Relaxed structures from a DFT study of a Ga vacancy near the interface of Al2O3 on As-terminated In0.5Ga0.5As(001)

They can include metastable forms and reference structures, such as a clean host or a free molecule. Learned potentials proposed many of the starting structures, and made any amorphous part.

A periodic cell (Al58As56Ga23H4In24O81, net moment 1 μB), relaxed in r2SCAN:
246
Lattice="11.849 0 0 0 11.7451 0 -0.5169 -0.4714 31.2563" pbc="T T T"
As 0.94 0.683 0.233
As 4.122 4.655 0.198
As 7.955 2.035 0.257
As 8.114 7.673 0.266
As 10.621 4.746 0.401
H 5.236 5.666 0.425
As 0.644 6.424 0.51
As 3.47 9.291 0.629
As 9.597 9.641 0.658
In 11.791 2.686 1.579
In 5.791 8.656 1.563
Ga 2.648 11.397 1.619
In 5.713 2.862 1.677
Ga 8.52 11.693 1.743
Ga 2.611 5.651 1.904
Ga 8.993 5.861 1.864
In 11.679 8.534 1.897
As 4.109 1.219 3.038
As 10.07 1.319 3.126
As 7.368 4.345 3.12
As 4.177 7.123 3.19
As 7.253 10.106 3.221
As 1.413 4.047 3.308
As 1.395 10.046 3.319
As 10.124 7.205 3.532
Ga 8.674 2.764 4.585
Ga 2.851 2.656 4.679
In 5.708 5.652 4.703
Ga 2.809 8.556 4.702
In 11.567 11.53 4.658
In 5.639 11.556 4.677
In 11.714 5.565 4.799
Ga 8.633 8.672 4.784
As 1.413 1.202 6.105
As 7.298 1.289 6.093
As 4.163 4.137 6.182
As 9.999 4.16 6.176
As 1.463 7.089 6.209
As 7.27 7.153 6.197
As 4.142 10.017 6.212
As 10.028 10.102 6.215
In 11.627 2.642 7.555
Ga 8.646 5.676 7.637
In 11.653 8.568 7.619
Ga 2.71 11.468 7.594
Ga 8.636 11.574 7.598
In 5.784 2.742 7.666
Ga 2.833 5.634 7.662
In 5.688 8.521 7.771
As 1.37 4.137 9.045
As 4.092 1.22 9.057
As 10.028 1.247 9.063
As 10.038 7.13 9.102
As 1.412 10.017 9.109
As 7.299 10.122 9.099
As 7.288 4.263 9.165
As 4.183 6.936 9.282
As 2.912 2.849 10.533
Ga 8.694 2.755 10.495
In 11.639 11.529 10.498
In 5.773 -0.139 10.63
In 11.604 5.612 10.57
Ga 2.821 8.553 10.558
Ga 8.675 8.651 10.566
In 5.569 5.291 10.974
As 1.382 1.38 11.88
As 7.302 1.467 12.05
As 1.355 7.125 12.002
As 7.254 7.154 11.959
As 4.175 10.052 11.996
As 10.05 10.16 12.039
As 10.008 4.189 12.054
In 5.655 3.269 13.227
Ga 2.839 -0.079 13.276
Ga 8.639 5.765 13.429
Ga 8.75 0.033 13.461
In -0.168 2.822 13.538
In -0.187 8.694 13.513
In 5.806 8.659 13.546
Ga 2.435 5.939 13.816
As 4.189 1.462 14.618
As 1.448 10.317 14.773
As 9.973 7.19 14.879
As 7.425 10.312 14.863
As 7.303 4.445 15.034
As 4.058 7.213 14.998
As 10.144 1.371 15.106
As 1.321 4.246 15.189
In 5.635 -0.062 16.249
Ga 8.79 8.843 16.316
Ga 2.874 8.989 16.298
Ga 2.841 2.551 16.376
Ga 8.708 2.972 16.417
In 11.478 5.849 16.538
In -0.074 -0.184 16.584
In 5.575 5.762 16.6
As 0.78 8.042 17.489
As 6.594 8.052 17.512
H 8.413 0.354 17.7
As 2.147 0.627 17.748
As 7.332 1.419 17.732
As 4.574 3.566 17.749
As 4.721 9.745 17.833
As 10.663 9.527 17.92
As 9.982 4.539 18.275
H 1.112 7.771 18.944
Al 3.016 3.989 19.434
O 9.606 -0.2 19.73
O 1.415 4.701 19.748
O 6.888 5.936 19.818
O 0.009 1.995 19.944
Al -0.158 3.786 19.866
Al 6.925 7.881 19.908
Al 8.645 5.748 19.985
Al 1.59 1.093 20.059
Al 7.47 1.787 20.169
O 6.947 9.649 20.197
O 4.508 0.389 20.321
O 8.778 7.525 20.402
Al 10.411 1.089 20.487
O 9.138 2.372 20.515
Al 8.335 10.71 20.511
O 2.752 2.532 20.628
O 3.83 5.195 20.557
Al 5.624 10.858 20.605
O 6.101 2.831 20.7
Al 4.501 2.001 20.767
O 7.125 0.21 20.923
Al 5.484 5.781 20.872
Al 2.137 5.872 21.041
O 5.456 7.549 21.077
O 1.154 -0.093 21.251
O 2.639 7.551 21.4
O 11.158 3.887 21.596
O 8.748 4.992 21.613
O 0.391 6.42 21.598
Al 9.852 8.282 21.66
O -0.296 8.928 21.834
O 9.14 9.912 21.871
Al 9.342 3.353 22.018
Al 4.148 8.35 22.006
O 4.742 10.067 22.006
O 10.512 0.779 22.267
O 6.245 5.162 22.401
Al 1.087 7.886 22.383
Al 0.668 10.438 22.354
O 4.416 2.692 22.495
Al 6.186 3.362 22.457
O 1.994 4.796 22.502
O 7.802 2.583 22.642
Al 0.191 5.021 22.632
Al 2.721 3.236 22.76
Al 7.931 5.931 22.93
O 9.301 7.195 22.988
O 1.946 9.429 23.024
Al 9.749 10.888 23.21
Al 11.419 1.878 23.337
O 1.251 2.445 23.309
Al 4.806 11.002 23.571
O 5.899 0.773 23.733
O 10.105 3.029 23.68
O 4.112 7.739 23.709
O 11.426 10.764 23.805
O 8.484 0.056 24.005
Al 7.478 1.511 24.014
O 3.544 0.536 24.114
O 1.24 7.329 24.082
O 7.102 7.099 24.217
O 6.123 3.171 24.308
O -0.397 5.195 24.32
Al 4.646 1.96 24.436
O 8.316 4.882 24.394
O 6.149 10.04 24.366
O 9.076 9.471 24.521
O 3.234 3.316 24.62
Al 8.824 7.75 24.623
Al 2.593 8.592 24.557
Al 5.405 7.201 24.776
O 3.781 9.987 24.841
Al 9.964 4.319 24.912
O -0.028 1.419 25.014
Al 7.732 10.477 24.958
Al 6.688 4.634 25.121
Al 1.532 2.401 25.216
O 5.129 5.496 25.266
Al 0.827 6.113 25.316
Al -0.122 -0.272 25.395
Al 3.032 -0.284 25.668
O 7.901 1.673 25.814
Al 3.614 4.631 25.813
O 2.484 5.912 25.932
O 1.366 10.748 25.926
O 9.583 6.987 25.956
Al 5.335 9.863 25.986
O 0.987 3.691 26.247
O 2.468 1.312 26.284
O 4.952 1.977 26.261
O 5.338 8.104 26.308
O 2.252 8.448 26.316
O 10.327 0.043 26.481
O 9.864 3.467 26.455
Al 9.536 1.674 26.601
O 7.13 10.259 26.593
Al 6.563 2.326 26.785
O 6.822 4.09 26.764
O 0.309 6.722 26.902
O 4.424 11.117 26.879
Al 10.597 7.555 27.25
O 11.159 9.254 27.267
Al 1.153 9.562 27.339
Al 3.51 2.04 27.541
O 3.522 3.861 27.451
Al 2.158 6.989 27.473
Al 1.112 3.657 27.983
Al 5.219 7.621 28.042
Al 10.641 10.828 27.993
O 3.846 6.528 28.242
Al 9.701 3.704 28.317
Al 7.708 10.014 28.259
O 9.387 1.928 28.372
Al 6.764 4.847 28.357
O 6.601 6.583 28.414
O 8.421 8.458 28.377
O 0.485 11.137 28.367
O 6.907 2.026 28.451
O 1.863 2.131 28.625
Al 4.763 11.217 28.647
O 11.364 4.102 28.69
O 1.692 5.299 28.698
O 1.785 8.449 28.657
O 9.064 11.11 28.726
O 8.474 4.914 28.761
O 10.358 6.754 28.839
O 4.716 9.158 28.78
O 4.466 1.338 28.899
Al 3.627 4.894 28.98
O 6.559 11.168 29.007
Al 8.451 6.851 29.101
Al 8.009 0.799 29.218
O 5.429 4.103 29.224
O 2.992 11.034 29.197
Al 1.568 0.455 29.36
Al -0.07 5.729 29.353
Al 3.074 9.268 29.588
Al 5.668 2.359 29.724
H 9.519 9.378 30.489

A periodic cell (Al58As56Ga23H4In24O81, charge +1, net moment 2 μB), relaxed in r2SCAN:
246
Lattice="11.849 0 0 0 11.7451 0 -0.5169 -0.4714 31.2563" pbc="T T T"
As 0.928 0.744 0.242
As 7.936 2.064 0.231
As 4.124 4.688 0.194
As 8.149 7.714 0.269
As 10.642 4.839 0.396
H 5.212 5.734 0.385
As 0.66 6.508 0.46
As 9.598 9.703 0.636
As 3.997 9.936 0.647
In 11.791 2.777 1.579
Ga 8.533 0.017 1.748
In 5.745 2.969 1.681
In 5.969 8.626 1.701
Ga 2.623 11.664 1.749
Ga 2.582 5.677 1.863
Ga 9.033 5.938 1.888
In 11.677 8.606 1.877
As 4.149 1.39 3.096
As 10.078 1.408 3.118
As 7.401 4.439 3.119
As 4.117 7.224 3.115
As 1.408 4.128 3.319
As 1.414 10.125 3.276
As 7.318 10.211 3.283
As 10.153 7.302 3.536
Ga 8.696 2.855 4.615
In 5.677 -0.062 4.694
Ga 2.855 2.782 4.738
In 5.724 5.772 4.664
Ga 2.817 8.673 4.699
In 11.612 11.653 4.661
In 11.726 5.664 4.812
Ga 8.701 8.782 4.824
As 1.434 1.312 6.136
As 7.327 1.398 6.12
As 10.037 4.243 6.189
As 4.188 4.277 6.169
As 1.468 7.209 6.181
As 7.291 7.257 6.163
As 4.14 10.163 6.159
As 10.088 10.22 6.227
Ga 8.704 -0.047 7.628
Ga 2.779 5.708 7.65
Ga 8.663 5.761 7.619
In -0.11 2.833 7.656
In 5.712 2.776 7.7
In 5.729 8.717 7.676
In 11.692 8.686 7.652
Ga 2.792 11.622 7.656
As 10.097 1.366 9.084
As 1.532 4.214 9.145
As 7.314 4.305 9.106
As 4.135 7.196 9.082
As 10.052 7.215 9.078
As 1.427 10.156 9.118
As 7.345 10.22 9.082
As 4.026 1.389 9.158
Ga 8.731 2.844 10.522
In -0.174 5.681 10.513
In -0.124 -0.057 10.592
In 5.718 -0.065 10.571
In 5.681 5.738 10.602
Ga 2.779 8.643 10.556
Ga 8.708 8.739 10.574
As 1.522 1.477 11.936
As 7.362 1.428 12.004
As 10.097 4.232 12.034
As 1.353 7.194 11.997
As 7.321 7.242 12.004
As 4.206 10.071 11.983
As 10.097 10.21 12.033
As 4.103 4.288 12.125
Ga 2.825 -0.122 13.276
Ga 8.679 5.73 13.397
Ga 8.764 0.009 13.467
Ga 2.636 5.713 13.506
In -0.191 8.684 13.504
In -0.12 2.798 13.552
In 5.8 2.858 13.562
In 5.774 8.662 13.593
As 4.152 1.259 14.792
As 1.434 10.289 14.793
As 4.024 7.141 14.927
As 9.977 7.164 14.873
As 7.431 10.293 14.883
As 7.334 4.446 15.048
As 10.146 1.364 15.112
As 1.38 4.264 15.144
Ga 8.791 8.801 16.314
Ga 2.858 8.895 16.259
In 5.641 -0.186 16.369
Ga 2.79 2.541 16.4
Ga 8.718 2.949 16.448
In 11.526 5.798 16.486
In -0.086 -0.205 16.599
In 5.525 5.734 16.576
As 0.771 7.993 17.48
As 6.594 7.985 17.507
H 8.446 0.338 17.723
As 7.341 1.378 17.747
As 2.127 0.598 17.778
As 4.562 3.526 17.755
As 10.659 9.488 17.915
As 4.677 9.617 17.859
As 9.986 4.514 18.238
H 1.117 7.725 18.932
Al 3 3.958 19.435
O 9.595 -0.253 19.735
O 1.397 4.665 19.75
O 6.868 5.896 19.82
Al -0.173 3.741 19.855
Al 6.91 7.841 19.906
O -0.008 1.952 19.959
Al 8.625 5.707 19.965
Al 1.571 1.051 20.08
Al 7.46 1.745 20.179
O 6.928 9.611 20.191
O 4.504 0.353 20.31
O 8.768 7.481 20.395
Al 10.395 1.041 20.488
O 9.13 2.328 20.512
Al 8.32 10.664 20.514
O 3.81 5.162 20.564
Al 5.613 10.821 20.615
O 2.736 2.503 20.658
O 6.092 2.796 20.698
Al 4.494 1.966 20.754
O 7.115 0.168 20.937
Al 5.466 5.744 20.874
Al 2.118 5.841 21.044
O 5.443 7.511 21.086
O 1.148 -0.126 21.284
O 2.621 7.516 21.419
O 11.137 3.86 21.581
O 8.733 4.952 21.594
O 0.374 6.389 21.607
Al 9.844 8.239 21.653
O -0.309 8.891 21.851
O 9.123 9.863 21.875
Al 9.33 3.317 22.004
Al 4.133 8.312 22.013
O 4.721 10.031 22.01
O 10.495 0.726 22.269
O 6.233 5.125 22.403
Al 1.071 7.845 22.409
Al 0.657 10.396 22.37
O 4.41 2.645 22.496
Al 6.174 3.324 22.453
O 1.973 4.754 22.5
O 7.789 2.545 22.636
Al 0.172 4.982 22.623
Al 2.701 3.184 22.715
Al 7.921 5.894 22.911
O 9.287 7.153 22.982
O 1.924 9.387 23.056
Al 9.739 10.846 23.207
Al 11.406 1.828 23.331
O 1.236 2.401 23.3
Al 4.786 10.964 23.573
O 5.886 0.731 23.741
O 10.094 2.985 23.664
O 4.096 7.709 23.721
O 11.413 10.73 23.819
O 8.469 0.01 24
Al 7.469 1.466 23.999
O 3.527 0.497 24.114
O 1.228 7.28 24.113
O 7.091 7.054 24.22
O 6.111 3.137 24.308
O 11.436 5.155 24.314
Al 4.629 1.928 24.418
O 8.309 4.845 24.375
O 6.127 9.991 24.364
O 9.059 9.428 24.529
O 3.216 3.284 24.605
Al 8.81 7.707 24.615
Al 2.575 8.548 24.58
Al 5.396 7.174 24.775
Al 9.949 4.278 24.886
O 3.76 9.951 24.858
Al 7.711 10.434 24.949
O -0.047 1.398 25.022
Al 6.678 4.613 25.097
Al 1.522 2.384 25.195
O 5.118 5.469 25.262
Al 0.823 6.033 25.329
Al -0.131 -0.296 25.398
Al 3.012 -0.312 25.669
O 7.899 1.646 25.796
Al 3.607 4.598 25.792
O 2.491 5.891 25.945
O 9.567 6.952 25.955
Al 5.315 9.835 25.984
O 1.348 10.725 25.957
O 0.984 3.696 26.22
O 2.446 1.291 26.275
O 4.935 1.947 26.251
O 5.331 8.075 26.314
O 9.859 3.438 26.436
O 2.236 8.424 26.357
O 10.315 0.01 26.481
Al 9.531 1.644 26.581
O 7.104 10.25 26.59
Al 6.553 2.306 26.744
O 6.817 4.07 26.744
O 0.303 6.667 26.922
O 4.407 11.093 26.883
Al 10.595 7.521 27.227
O 11.149 9.218 27.277
O 3.513 3.834 27.439
Al 1.135 9.537 27.363
Al 3.5 2.016 27.518
Al 2.155 6.949 27.481
Al 1.102 3.64 27.962
Al 5.216 7.589 28.039
Al 10.613 10.794 27.986
Al 9.691 3.686 28.28
Al 6.756 4.811 28.341
O 3.84 6.505 28.262
Al 7.676 10.006 28.254
O 9.376 1.911 28.357
O 6.891 2 28.414
O 6.593 6.547 28.421
O 8.373 8.45 28.385
O 0.447 11.102 28.401
O 1.841 2.113 28.607
Al 4.746 11.211 28.641
O 11.35 4.087 28.668
O 1.69 5.269 28.693
O 1.766 8.408 28.71
O 9.041 11.094 28.721
O 8.464 4.884 28.756
O 10.326 6.74 28.82
O 4.698 9.119 28.789
O 4.438 1.318 28.899
Al 3.623 4.86 28.964
O 6.534 11.157 29.013
Al 8.431 6.832 29.066
Al 8.001 0.794 29.191
O 5.42 4.072 29.214
O 2.958 11.009 29.171
Al 1.542 0.448 29.344
Al -0.086 5.723 29.305
Al 3.065 9.252 29.563
Al 5.665 2.328 29.689
H 9.493 9.42 30.458

A periodic cell (Al58As56Ga23H4In24O81, charge -1, net moment 2 μB), relaxed in r2SCAN:
246
Lattice="11.849 0 0 0 11.7451 0 -0.5169 -0.4714 31.2563" pbc="T T T"
As 0.937 0.735 0.228
As 7.934 2.065 0.238
As 4.125 4.683 0.196
As 8.115 7.729 0.258
As 10.638 4.81 0.401
H 5.233 5.706 0.401
As 0.659 6.481 0.502
As 3.47 9.348 0.633
As 9.598 9.689 0.65
In 11.793 2.74 1.589
In 5.783 8.705 1.58
Ga 2.649 11.457 1.62
In 5.714 2.92 1.708
Ga 8.518 -0.008 1.763
Ga 2.613 5.684 1.91
Ga 8.998 5.92 1.865
In 11.683 8.59 1.906
As 4.099 1.285 3.037
As 10.068 1.372 3.133
As 7.381 4.405 3.128
As 4.174 7.163 3.189
As 7.248 10.161 3.226
As 1.409 4.097 3.319
As 1.386 10.118 3.317
As 10.125 7.261 3.528
Ga 8.673 2.818 4.616
Ga 2.836 2.704 4.715
In 5.705 5.698 4.721
Ga 2.801 8.615 4.69
In 5.653 11.648 4.678
In 11.582 11.609 4.697
In 11.708 5.624 4.813
Ga 8.645 8.732 4.794
As 7.297 1.36 6.124
As 1.413 1.27 6.154
As 4.159 4.189 6.191
As 10.012 4.208 6.194
As 1.444 7.171 6.191
As 7.277 7.21 6.187
As 4.126 10.114 6.155
As 10.027 10.168 6.222
Ga 8.672 -0.086 7.637
Ga 8.647 5.722 7.647
In 5.7 2.737 7.734
In 11.702 2.785 7.659
Ga 2.772 5.674 7.656
In 11.656 8.646 7.651
In 5.707 8.674 7.692
Ga 2.769 11.555 7.655
As 10.077 1.312 9.097
As 1.465 4.209 9.128
As 7.285 4.284 9.141
As 4.136 7.141 9.109
As 10.034 7.183 9.104
As 1.389 10.115 9.122
As 7.322 10.182 9.102
As 4.025 1.298 9.157
Ga 8.716 2.809 10.524
In -0.129 -0.085 10.636
In 5.71 -0.108 10.612
In 11.665 5.673 10.554
Ga 2.76 8.605 10.55
Ga 8.689 8.708 10.593
In 5.621 5.654 10.709
As 1.554 1.489 11.852
As 3.933 4.084 11.938
As 7.338 1.424 12.032
As 1.379 7.157 12.03
As 7.299 7.21 12.005
As 4.174 10.039 12.006
As 10.083 10.175 12.049
As 10.086 4.195 12.051
Ga 2.773 -0.113 13.259
Ga 2.772 5.631 13.444
Ga 8.668 5.712 13.402
Ga 8.756 -0.003 13.473
In -0.079 2.748 13.523
In 5.723 2.942 13.49
In -0.175 8.661 13.51
In 5.757 8.63 13.603
As 4.15 1.26 14.767
As 1.442 10.269 14.814
As 9.98 7.14 14.874
As 7.427 10.27 14.885
As 7.32 4.421 15.045
As 4.004 7.124 14.954
As 10.161 1.352 15.107
As 1.412 4.243 15.12
In 5.637 -0.19 16.34
Ga 8.798 8.785 16.313
Ga 2.861 8.876 16.285
Ga 2.786 2.519 16.391
Ga 8.721 2.936 16.421
In 11.552 5.773 16.458
In -0.085 -0.225 16.605
In 5.537 5.726 16.575
As 0.762 7.976 17.496
As 6.595 7.987 17.517
H 8.442 0.326 17.716
As 7.344 1.373 17.732
As 2.123 0.593 17.794
As 4.562 3.504 17.77
As 10.651 9.47 17.927
As 4.692 9.634 17.882
As 9.995 4.527 18.239
H 1.087 7.686 18.95
Al 3.001 3.974 19.428
O 9.607 -0.231 19.744
O 1.404 4.686 19.75
O 6.889 5.904 19.826
Al -0.171 3.766 19.853
Al 6.927 7.853 19.904
O -0.001 1.978 19.969
Al 8.646 5.719 19.964
Al 1.577 1.073 20.083
Al 7.474 1.757 20.152
O 6.946 9.62 20.199
O 4.506 0.387 20.32
O 8.78 7.494 20.401
Al 10.405 1.064 20.493
O 9.136 2.346 20.519
Al 8.327 10.684 20.513
O 3.822 5.182 20.556
Al 5.607 10.832 20.571
Al 4.512 2.012 20.718
O 2.734 2.531 20.678
O 6.125 2.821 20.694
O 7.116 0.186 20.915
Al 5.481 5.756 20.869
Al 2.131 5.861 21.035
O 5.459 7.522 21.083
O 1.146 -0.096 21.292
O 2.635 7.539 21.404
O 11.15 3.878 21.588
O 8.75 4.972 21.601
O 0.386 6.409 21.597
Al 9.85 8.262 21.652
O -0.301 8.913 21.843
O 9.132 9.888 21.878
Al 9.341 3.336 22.011
Al 4.151 8.333 21.997
O 4.732 10.052 21.993
O 10.502 0.752 22.276
Al 6.193 3.341 22.45
O 6.248 5.144 22.404
Al 1.084 7.87 22.386
Al 0.658 10.42 22.37
O 4.432 2.679 22.48
O 1.99 4.779 22.494
Al 0.19 5.004 22.621
O 7.807 2.568 22.652
Al 2.715 3.2 22.684
Al 7.933 5.914 22.912
O 9.298 7.178 22.985
O 1.935 9.413 23.035
Al 9.745 10.874 23.209
Al 11.422 1.859 23.327
O 1.248 2.434 23.29
Al 4.801 10.992 23.554
O 5.898 0.757 23.743
O 10.11 3.011 23.673
O 4.111 7.731 23.707
O 11.416 10.744 23.82
O 8.477 0.036 24.008
Al 7.477 1.494 24.014
O 3.538 0.528 24.1
O 1.244 7.305 24.084
O 7.099 7.077 24.219
O 6.122 3.161 24.307
O -0.401 5.182 24.31
Al 4.639 1.958 24.415
O 8.321 4.87 24.381
O 6.14 10.016 24.353
O 9.066 9.45 24.527
O 3.23 3.306 24.598
Al 8.82 7.728 24.619
Al 2.591 8.577 24.555
Al 5.403 7.194 24.771
O 3.775 9.981 24.836
Al 9.965 4.304 24.896
Al 7.72 10.455 24.947
O -0.019 1.414 25.006
Al 6.687 4.634 25.099
Al 1.542 2.407 25.187
O 5.125 5.489 25.257
Al 0.833 6.079 25.311
Al -0.121 -0.272 25.396
Al 3.028 -0.285 25.656
O 7.902 1.671 25.808
Al 3.612 4.618 25.791
O 2.494 5.91 25.93
O 1.365 10.749 25.931
O 9.578 6.974 25.956
Al 5.323 9.858 25.974
O 4.944 1.978 26.25
O 0.991 3.703 26.221
O 2.464 1.314 26.269
O 5.334 8.099 26.304
O 2.25 8.445 26.315
O 9.867 3.462 26.445
O 10.328 0.046 26.479
Al 9.532 1.672 26.598
O 7.114 10.261 26.584
O 6.825 4.097 26.747
Al 6.558 2.333 26.762
O 0.312 6.711 26.891
O 4.419 11.118 26.868
Al 10.604 7.546 27.236
O 11.156 9.249 27.26
Al 1.151 9.56 27.336
O 3.516 3.86 27.44
Al 3.506 2.04 27.524
Al 2.157 6.984 27.468
Al 1.113 3.664 27.962
Al 5.215 7.623 28.039
Al 10.632 10.822 27.986
O 3.845 6.529 28.243
Al 7.695 10.021 28.249
Al 9.7 3.71 28.303
Al 6.764 4.85 28.342
O 9.384 1.935 28.369
O 6.901 2.026 28.427
O 6.599 6.585 28.413
O 8.409 8.468 28.37
O 0.473 11.131 28.37
O 1.854 2.134 28.604
Al 4.754 11.221 28.635
O 11.363 4.105 28.674
O 1.69 5.3 28.69
O 1.782 8.446 28.655
O 9.053 11.117 28.712
O 8.472 4.917 28.754
O 10.355 6.758 28.829
O 4.709 9.161 28.773
O 4.457 1.341 28.89
Al 3.627 4.892 28.97
O 6.549 11.173 29.001
Al 8.449 6.863 29.095
Al 8.002 0.808 29.207
O 5.429 4.103 29.208
O 2.98 11.039 29.178
Al 1.557 0.462 29.348
Al -0.077 5.729 29.354
Al 3.067 9.276 29.584
Al 5.669 2.358 29.705
H 9.514 9.426 30.479

A periodic cell (Al58As56Ga23H4In24O81, charge +1), relaxed in r2SCAN:
246
Lattice="11.849 0 0 0 11.7451 0 -0.5169 -0.4714 31.2563" pbc="T T T"
As 4.143 4.655 0.212
As 0.956 0.672 0.251
As 7.964 2.034 0.257
As 8.132 7.676 0.28
As 10.648 4.754 0.434
H 5.238 5.688 0.426
As 0.665 6.427 0.516
As 3.488 9.257 0.657
As 9.608 9.644 0.652
In -0.02 2.687 1.594
In 5.807 8.624 1.592
Ga 2.676 11.383 1.618
In 5.745 2.897 1.695
Ga 8.524 11.693 1.744
Ga 2.622 5.633 1.911
Ga 9.013 5.87 1.891
In 11.694 8.543 1.89
As 4.122 1.256 3.015
As 10.078 1.336 3.12
As 7.39 4.358 3.164
As 4.212 7.04 3.232
As 7.259 10.114 3.219
As 1.44 4.047 3.342
As 1.415 10.046 3.317
As 10.147 7.227 3.534
Ga 8.693 2.773 4.617
In 11.575 11.545 4.631
In 5.704 11.661 4.629
Ga 2.916 2.682 4.703
Ga 2.814 8.504 4.652
In 5.696 5.546 4.821
In 11.727 5.584 4.793
Ga 8.649 8.688 4.766
As 1.399 1.281 6.112
As 7.318 1.338 6.126
As 4.184 10.042 6.065
As 10.042 4.185 6.196
As 1.488 7.079 6.207
As 7.277 7.17 6.165
As 10.062 10.11 6.187
As 4.237 3.955 6.385
Ga 2.46 11.204 7.26
Ga 2.854 5.605 7.645
Ga 8.643 5.699 7.611
In 11.653 8.568 7.599
Ga 8.683 11.594 7.552
In 11.664 2.724 7.665
In 5.753 8.654 7.676
In 5.702 2.336 8.016
As 9.99 1.33 9.072
As 7.268 4.239 9.069
As 4.121 7.173 9.078
As 9.997 7.196 9.08
As 1.36 10.115 9.102
As 7.319 10.211 9.067
As 1.373 4.278 9.164
In 5.704 0.273 10.144
In 11.635 -0.055 10.526
As 2.853 2.808 10.538
Ga 8.695 2.887 10.536
Ga 2.816 8.686 10.531
Ga 8.671 8.756 10.537
In 5.715 5.738 10.556
In 11.586 5.788 10.602
As 4.239 10.332 11.725
As 7.308 1.449 11.948
As 1.337 1.516 12.014
As 1.35 7.283 11.984
As 7.277 7.284 11.984
As 10.065 10.225 12.022
As 4.042 4.34 12.103
As 10.033 4.285 12.055
Ga 2.831 -0.07 13.222
Ga 8.714 0.051 13.428
Ga 8.623 5.79 13.409
In 5.722 8.848 13.429
In 5.79 2.875 13.537
Ga 2.597 5.807 13.514
In -0.213 8.736 13.512
In 11.62 2.931 13.65
As 1.435 10.359 14.738
As 4.123 1.31 14.767
As 4.021 7.28 14.821
As 7.388 10.353 14.85
As 9.954 7.203 14.866
As 7.286 4.487 15.031
As 10.077 1.408 15.111
As 1.37 4.348 15.158
Ga 2.851 8.97 16.217
Ga 8.754 8.855 16.28
In 5.612 -0.132 16.36
Ga 2.785 2.601 16.395
Ga 8.667 2.995 16.464
In 5.482 5.845 16.496
In 11.5 5.867 16.512
In -0.097 -0.143 16.558
As 0.756 8.076 17.444
As 6.579 8.04 17.497
H 8.407 0.388 17.725
As 2.111 0.643 17.739
As 4.558 3.646 17.684
As 7.299 1.427 17.768
As 4.66 9.664 17.841
As 10.632 9.559 17.865
As 9.987 4.544 18.244
H 1.105 7.832 18.899
Al 3.021 3.982 19.42
O 9.606 -0.211 19.733
O 1.414 4.691 19.75
O 6.879 5.928 19.811
Al -0.157 3.777 19.863
Al 6.918 7.87 19.899
O -0.001 1.99 19.952
Al 8.633 5.737 19.974
Al 1.578 1.086 20.051
Al 7.456 1.777 20.207
O 6.943 9.643 20.182
O 4.522 0.36 20.321
O 8.78 7.513 20.391
Al 10.404 1.081 20.493
O 9.131 2.365 20.518
Al 8.34 10.694 20.511
O 2.768 2.507 20.562
O 3.827 5.179 20.561
Al 5.64 10.845 20.643
O 6.067 2.808 20.717
Al 4.478 1.961 20.805
Al 5.478 5.771 20.869
O 7.136 0.193 20.955
Al 2.137 5.857 21.043
O 5.455 7.54 21.077
O 1.158 -0.094 21.257
O 2.64 7.536 21.407
O 11.149 3.891 21.59
O 8.739 4.983 21.602
O 0.39 6.413 21.6
Al 9.855 8.264 21.657
O -0.293 8.918 21.831
O 9.139 9.891 21.871
Al 9.339 3.349 22.017
Al 4.148 8.335 22.015
O 4.75 10.05 22.027
O 10.51 0.766 22.273
O 6.238 5.152 22.401
Al 1.089 7.877 22.386
Al 0.674 10.429 22.351
O 4.386 2.675 22.516
Al 6.169 3.352 22.467
O 1.987 4.791 22.515
O 7.792 2.575 22.639
Al 0.182 5.017 22.634
Al 2.719 3.254 22.839
Al 7.925 5.919 22.926
O 9.3 7.178 22.986
O 1.95 9.419 23.027
Al 9.752 10.87 23.208
Al 11.416 1.862 23.346
O 1.25 2.436 23.337
Al 4.806 10.986 23.59
O 5.898 0.763 23.731
O 10.105 3.021 23.677
O 4.113 7.725 23.719
O 11.428 10.747 23.804
O 8.486 0.036 24.006
Al 7.484 1.491 24.006
O 3.546 0.519 24.136
O 1.237 7.324 24.091
O 7.103 7.085 24.221
O 6.112 3.164 24.314
O -0.394 5.183 24.329
O 8.314 4.869 24.391
O 6.152 10.031 24.383
Al 4.648 1.941 24.451
O 9.08 9.452 24.527
Al 8.829 7.731 24.624
Al 2.592 8.581 24.564
O 3.233 3.307 24.654
Al 5.408 7.192 24.784
Al 9.962 4.311 24.911
O 3.784 9.969 24.858
O -0.045 1.398 25.027
Al 7.74 10.46 24.968
Al 6.688 4.624 25.124
Al 1.516 2.375 25.246
O 5.13 5.488 25.283
Al 0.821 6.112 25.324
Al -0.125 -0.299 25.397
Al 3.032 -0.305 25.684
O 7.911 1.663 25.805
Al 3.62 4.623 25.837
O 2.475 5.89 25.946
O 1.363 10.728 25.936
O 9.589 6.969 25.959
Al 5.341 9.848 26.001
O 2.466 1.289 26.304
O 4.958 1.953 26.272
O 0.977 3.658 26.279
O 5.348 8.089 26.322
O 2.254 8.428 26.327
O 10.327 0.016 26.488
O 9.867 3.455 26.453
Al 9.549 1.656 26.591
O 7.138 10.248 26.606
Al 6.573 2.311 26.778
O 6.827 4.076 26.767
O 0.31 6.704 26.923
O 4.423 11.095 26.899
Al 10.594 7.541 27.26
O 11.164 9.236 27.282
Al 1.157 9.541 27.351
O 3.532 3.841 27.467
Al 2.162 6.971 27.483
Al 3.518 2.02 27.551
Al 1.113 3.63 28.01
Al 10.649 10.812 28.002
Al 5.228 7.601 28.052
Al 9.707 3.687 28.306
O 3.854 6.506 28.25
Al 7.717 9.996 28.269
O 9.398 1.91 28.366
O 6.919 2.005 28.444
Al 6.772 4.826 28.363
O 6.609 6.562 28.433
O 8.429 8.439 28.384
O 0.494 11.116 28.385
O 1.875 2.11 28.649
O 11.362 4.082 28.711
O 1.699 5.274 28.719
O 1.796 8.429 28.672
O 9.075 11.091 28.742
Al 4.771 11.194 28.664
O 8.48 4.889 28.775
O 4.728 9.134 28.801
O 4.473 1.316 28.912
O 10.359 6.736 28.851
Al 3.634 4.873 28.989
O 6.57 11.151 29.022
Al 8.456 6.831 29.106
Al 8.023 0.784 29.21
O 5.442 4.079 29.238
O 3.005 11.009 29.232
Al 1.581 0.432 29.373
Al -0.064 5.715 29.352
Al 3.087 9.24 29.606
Al 5.685 2.333 29.714
H 9.514 9.37 30.478
